Simulation summary

Calculations on Sb3AsO2S4 (P1, no. 1) with r2SCAN+D4 yield a depth of the highest opposite-spin valence state below the valence band maximum of 0.00 eV. With a calculation of effective masses (r2SCAN on HSE06's structure, without spin-orbit coupling), we obtain for BiAlTeO6 (P-31c) a depth of the highest opposite-spin valence state below the valence band maximum of 0.00 eV. With a calculation of effective masses (r2SCAN on HSE06+D3's structure, without spin-orbit coupling), we obtain for TlReO4 (I41/a) a depth of the highest opposite-spin valence state below the valence band maximum of 0.00 eV.